Computed values

Calculations on the neutral point defect H_i in potassium thallium chloride KTlCl2 [R-3m] (supercell size: 28 atoms) with LDA yield a total spin magnetic moment of the cell of 1 μB and a maximum site-projected spin moment of 0.525 μB.

With MN15-L, we obtain for the neutral point defect Na_Al in Na2H4AlO4Cl [P4/nmm] (supercell size: 48 atoms) a total spin magnetic moment of the cell of 2 μB and a maximum site-projected spin moment of 0.396 μB.

With r2SCAN, we obtain for the point defect Ba_Cs in Cs2GeAs2 [Ibam] (12.5% Ba substitution) a total spin magnetic moment of the cell of 1 μB and a maximum site-projected spin moment of 0.094 μB.

With PBEsol, we obtain for the point defect Mg_Sb in Li3SbS3 [R-3] (substitution level 1/4) (remark: doubtful: the moment doesn't fit the electron count, so bands are partly filled on this k-mesh) a total spin magnetic moment of the cell of 0.869 μB and a maximum site-projected spin moment of 0.124 μB.